DFT results

We ran HSE06-D3(BJ)//r2SCAN+rVV10 on the reaction H* + H* → H2(g) (recombinative desorption) at the two atoms of one dimer (Si-H and Si-H) on Si(001)-2×1 surface with a single subsurface As atom beneath the reactive site, otherwise clean (2.36 nm² surface cell) (remark: not checked against measurements; its electronic state is in doubt) and found that its net reaction energy to the desorbed, separated products is 2.13 eV, its reaction energy with products still adsorbed is 2.04 eV and its energy of desorption of the gaseous product is 0.10 eV.

When an isolated neutral Sr–Bi atom pair (lowest electronic state obtained, classical binary collision, repulsive part of the potential only, energy in the centre-of-mass frame) is calculated with scalar-relativistic PBE0 (remark: not checked against measurements), the σm at 100 eV is 5.96 Å², the σm at 300 eV is 3.70 Å², the σm at 1000 eV is 2.07 Å² and the σm at 3000 eV is 1.13 Å².

We ran HSE06 ΔSCF on r2SCAN+rVV10 geometries on a C atom (bonded to 3 H and O; one of 4 alike) of intact adsorbed Sn(OMe)4 on (101) surface of α-cristobalite SiO₂ with a single-silanol density of 4.9 nm⁻² (coverage = 0.61/nm2) (remark: its lab check passed, but had no case like this) and found that its C 1s XPS binding energy referred to the vacuum level of the surface before adsorption and calibrated to a single measured peak is 291.57 eV.

When the reaction C4H10O3P* + H* → BuPO3H2 at a full inhibitor layer of butylphosphonic acid (bound by BuPO3H2 + OH* → PC4H10O3* + H2O; 5.4 per nm²) on a-Al₂O₃ (7.2 OH/nm²) (1.11 nm² supercell) is calculated with rev-vdW-DF2//r2SCAN+rVV10 (remark: r2SCAN+rVV10 missed its lab check on layers' densities and losses; one patch of a glass that a learned potential made; other bonds change too; the slab has a lower form), the ΔEr (gaseous product desorbed) is 0.66 eV.

When a Zn atom (neighbours O at 1.87, 1.91 and 1.99 Å; H at 1.74 Å; nearest metal Ga at 2.98 Å; 1.74 Å from the defect) at an O vacancy holding two H (charge +2; as one H on metal and a hydroxyl; the missing O was bonded to 2 In and 2 Zn; nearest metals Zn at 1.8 Å, In at 2.1 Å, In at 2.4 Å, Zn at 3.0 Å and Ga at 3.4 Å) in amorphous InGaZnO_x (In/Ga/Zn molar ratio 1/1/2) is calculated with HSE06 ΔSCF on r2SCAN geometries (remark: not checked against measurements; a learned potential made the glass; without the cell's charged background, about 0.2 eV higher per unit of positive charge), the Zn 2p core-level binding energy shift relative to the Zn average in the defect-free film is 0.02 eV.

When H₂O/Pt(111) is calculated with rev-vdW-DF2 (remark: this method missed its lab check), the E_ads (negative if bound) is -0.40 eV.

We ran transition-state theory on rev-vdW-DF2//r2SCAN+rVV10 on the reaction Cl* + H* → HCl(g) (recombinative desorption) at neighbouring atoms of two dimers in one row (Si-Cl and Si-H) on otherwise clean Si(001)-2×1, strained by +3.0% in its plane (2.51 nm² cell) (remark: r2SCAN+rVV10 missed its lab check on barriers; a bare dimer is flat rather than buckled in some state; a lower path may exist; on this stretched face a flat dimer may be lower; the products lie above the transition state; the saddle may be that of another motion) and found that its lg(k/s⁻¹) at 400 °C is -2.5, its lg(k/s⁻¹) at 600 °C is 1.3, its lg(k/s⁻¹) at 800 °C is 3.7 and its lg(k/s⁻¹) at 1000 °C is 5.3.

When an O atom (bonded to 1 In, 1 Ga and 1 Zn; 2.87 Å from the defect) at an O vacancy holding one H (charge +1; as H on metal; the missing O was bonded to 1 In, 2 Ga and 1 Zn; nearest metals Zn at 2.0 Å, Ga at 2.2 Å, In at 2.3 Å, Zn at 3.3 Å and Ga at 3.4 Å) in amorphous InGaZnO₄ is calculated with HSE06 on r2SCAN geometries (remark: such values missed their lab check; a learned potential made the glass; includes a lasting rearrangement of the glass), the ¹⁷O quadrupole coupling C_Q (eQV_zz/h) is 5.71 MHz.

We ran r2SCAN ΔSCF on r2SCAN+rVV10 geometries on a C atom (in C4MoO4; bonded to O and Mo, and to Rh of the surface) of reacted Mo(CO)6 (split into C4MoO4 (on Rh) and 2 × CO (on Rh)) on uncovered (111) face of rhodium (coverage = 1.01/nm2) (remark: not checked against measurements; other products may be lower) and found that its C 1s core-level shift (work function of the adsorbate-free surface added) with respect to C bound to O and Mo in gaseous molybdenum hexacarbonyl is -3.16 eV, its initial-state part of the C 1s shift (relative to C bonded to O and Mo in gaseous hexacarbonylmolybdenum, after adding the adsorbate-free surface's work function) is -0.39 eV and its final-state (screening) part of the C 1s shift (relative to C bonded to O and Mo in gaseous hexacarbonylmolybdenum, after adding the adsorbate-free surface's work function) is -2.77 eV.

We ran r2SCAN+rVV10//rev-vdW-DF2 on BH₂N(CH₃)₂/Mo(110) (remark: the same calculation in rev-vdW-DF2 missed its lab check on binding energies) and found that its adsorption Gibbs free energy ΔG_ads(T, p) at T = 200 °C and p = 10 Pa, harmonic approximation is -1.44 eV, its adsorption Gibbs free energy ΔG_ads(T, p) at T = 300 °C and p = 10 Pa, harmonic approximation is -1.15 eV and its adsorption Gibbs free energy ΔG_ads(T, p) at T = 400 °C and p = 10 Pa, harmonic approximation is -0.87 eV.

We ran rev-vdW-DF2 on the surface reaction OC(O)CFO_ads → CFC(O)O_ads + O_ads on single-crystal Cu(111) (remark: not checked against measurements) and found that its energy change of the surface reaction, each species adsorbed on its own is 1.82 eV.

When dissociative electron ionisation of an isolated MoCl₂Br₃ molecule giving neutral MoCl₂Br₂, Br⁺ and 2 outgoing electrons is calculated with PBE0-D3(BJ)//ωB97X-D3(BJ) (remark: not checked against measurements), the Eth (thermochemical, 0 K) is 13.01 eV.

When gaseous Hf(NH2)3⁻ (singlet, anion of: triamidohafnium) is calculated with ωB97X-D3(BJ), the zero-point vibrational energy (ZPVE) is 1.897 eV.

We ran RPBE on the Σ33 (554)[1-10] symmetric tilt grain boundary in bcc Nb (remark: not checked against measurements) and found that its work of separation is 3.22 J m⁻².

We ran r2SCAN+rVV10 on rev-vdW-DF2 geometries on an ordered monolayer of the thiol C4H10S (R-SH → RS* + ½ H2, R = butyl) on clean Ru(0001) single-crystal surface (Γ = 3.97 molecules nm⁻², 1/cell) (remark: this kind of calculation missed its lab check; such changes were mostly too negative) and found that its work function change upon coating is -1.52 eV.

When C54 TiSi2 (Fddd) (with a the shortest axis and c the longest) is calculated with DFT-r2SCAN (remark: not checked against measurements), the fraction of the Fermi surface area on open sheets is 41 %, the fraction of the total Fermi surface area in closed electron pockets is 35 % and the closed hole pocket share of the Fermi surface area is 23 %.

We ran one-shot HSE06 on r2SCAN+rVV10 orbitals and geometries on a free-standing (110) film of 4 cation layers cut from rutile (P42/mnm) TiO2 (2×1 cell, with 2 HF taken up on each face per 38 Å² cell) (remark: not checked against measurements; sensitive to the arrangement of H; one-shot gaps come out too wide in this compound; the k-mesh can miss a band edge) and found that its χ (mean of both faces) is 4.07 eV and its computed E_gap (counting any surface states) is 3.99 eV.

When the (0001)-oriented HCP Ti/HCP Ru heterostructure (min. energy of 3 small samples, bottom → top, 13:16 in-plane cells, strain ε_max = 1.1%, twist θ = 14° between close-packed rows, ~25 at.% randomly swapped between the two interface planes) is calculated with DFT-r2SCAN (remark: this method missed its lab check; the mixing is imposed, and needn't be stable), the interfacial work of adhesion between the Ti underlayer and the Ru overlayer, with the demixing contribution included is 5.56 J m⁻².

We ran PBEsol on rescaled r2SCAN geometries on a free-standing 1.07 nm diameter [111] nanowire of NiAl (Pm-3m) (38 atoms per repeat, as Al19Ni19, 300 K, current along the wire) (remark: not checked against measurements) and found that its ballistic conductance at E − EF = -0.2 eV is 9.12 G₀, its ballistic conductance at E − EF = -0.1 eV is 11.3 G₀, its ballistic conductance at E − EF = +0.1 eV is 9.30 G₀ and its ballistic conductance at E − EF = +0.2 eV is 11.9 G₀.

We ran B3LYP-D4/C-PCM with 12 explicit outer waters on [Cr(C₃H₄N₂)(H₂O)₅]³⁺ dissolved in water (octahedral, quartet, ligand bound by 1 ring N, protonated at ring N; ligand, in any protonation state: imidazole) and found that its mean coordination bond length ⟨Cr–N(ring)⟩ is 2.035 Å, its average Cr–O distance to the coordinated water molecules is 2.003 Å, its number of hydrogen bonds donated to outer-sphere water molecules is 10 and its nHB accepted from outer-shell waters is 1.

We ran r2SCAN+rVV10//rev-vdW-DF2 on the reaction Ti(N(CH3)2)2* → Ti(N(CH3)2)* + N(CH3)2* on N/Ti-terminated TiN(100) (remark: this method puts whole depositions too far uphill) and found that its energy change of the surface reaction, each species adsorbed on its own is 1.63 eV.

When the reaction cyclo[C(CH₂CH₃)(SiI₂)CHCHCHCH]* → cyclo[C(CH₂CH₃)(SiI)CHCHCHCH]* + I* on Si-terminated CoSi₂(111) is calculated with rev-vdW-DF2 (remark: this method missed its lab check; the saddle has no imaginary mode on a rigid slab), the reaction barrier measured from the adsorbed reactant is 0.00 eV.

We ran HSE06 on r2SCAN geometries on a Zn atom (bonded to 4 O at 1.91 to 2.04 Å) in a-InZnO (In:Zn = 1:3) (non-defective cell, melt-quench realization 4) (remark: such values missed their lab check; a learned potential made the glass) and found that its zinc-67 quadrupolar coupling C_Q is -15.4 MHz.

We ran r2SCAN+rVV10 on monoclinic (P21/c) ZrO2 with Y on 6.25% of the cation sites and Ta on 6.25% of the cation sites (clamped to the polar phase's (001) plane at 0% biaxial strain, in its own lowest orientation, one quasi-random Zr28Y2Ta2O64 cell) and found that its mean BEC of Y is 3.99 e, its mean BEC of Zr is 5.30 e, its mean BEC of Ta is 6.31 e and its mean BEC of O is -2.64 e.

We ran DFT-PBEsol on Zn on In's site in bixbyite In2O3 (Ia-3) (C2-symmetric In site, charge -1) and found that its on-site force constant of Zn along the softest direction is 4.7 eV/Å², its middle eigenvalue of the on-site force-constant matrix of Zn is 6.9 eV/Å² and its on-site force constant of Zn along the stiffest direction is 7.9 eV/Å².

We ran PW6B95-D3(BJ)//ωB97X-D3(BJ) on the gas-phase reaction HN(CH3)2 + cyclo[OSiH2OSiH2] → CH3N(CH3)SiH2OSiH2OH (second reactant: a molecular model of a siloxane ring of two Si; surface modeled: silica) (remark: not checked against measurements) and found that its enthalpy barrier at 298 K with respect to the free reactants on the singlet potential energy surface is 8.9 kJ/mol.

We ran r2SCAN + T-matrix and Boltzmann transport on In_Ga in zinc blende GaSb (electrically neutral, 1x10^20 defects/cc) (remark: this method missed its lab check) and found that its lattice thermal conductivity κL at 200 K is 38.4 W/mK, its lattice thermal conductivity κL at 400 K is 19.8 W/mK and its lattice thermal conductivity κL at 600 K is 12.9 W/mK.

We ran ωB97M-V//ωB97X-D3(BJ) on gas-phase fragmentation of the PO₂F⁻ anion to O⁻ and neutral POF (remark: not checked against measurements) and found that its reaction energy for dissociation at 0 K is 5.02 eV.

We ran RPBE//rev-vdW-DF2 on SiClCH₃/Ni(111) (remark: the same calculation in rev-vdW-DF2 missed its lab check) and found that its reaction energy of formation from gaseous CH₄, SiH₄, HCl and H₂ is -1.06 eV.

When Mo₃B₂ (P4/mbm) (r2SCAN-relaxed structure) is calculated with r2SCAN + SOC, the resistivity–mean free path product for transport along a, constant-λ approximation is 8.42 ×10⁻¹⁶ Ω m², the ρ₀λ product along c (constant mean free path approximation) is 10.6 ×10⁻¹⁶ Ω m² and the product of bulk resistivity and electron mean free path ρ0λ (constant λ, conductivity averaged over directions) is 9.03 ×10⁻¹⁶ Ω m².

When the etch step *Al + *NH2 + HF(g) + H2O(g) → *Al-F + H2O(g) + NH3(g) (HF turning NH2 into NH3, with H2O as the proton's relay) on AlN(0001) with 75% of the top-layer Al atoms terminated by NH₂ and 25% by NH₃ (1.00 nm² surface cell) is calculated with r2SCAN+rVV10 (remark: one edge is a state of the slab's back; the polar slab has an unscreened field), the computed E_gap (thin slab, incl. surface states, before reaction) is 2.84 eV and the computed thin-slab band gap including surface states after the reaction step and removal of any gaseous product is 2.65 eV.

When AlB₂ (P6/mmm) (r2SCAN-relaxed structure) is calculated with r2SCAN + Boltzmann transport with a constant mean free path (remark: this method missed its lab check), the initial slope dρ_H/dB of the ordinary Hall resistivity for B ∥ a at 295 K (negative if electron-like) is -1.92 ×10⁻¹⁰ m³/C, the 295 K low-field ordinary Hall coefficient (B along c, electrons negative, holes positive) is -0.018 ×10⁻¹⁰ m³/C and the ordinary ⟨RH⟩ (295 K, B → 0, orientation average) is -1.28 ×10⁻¹⁰ m³/C.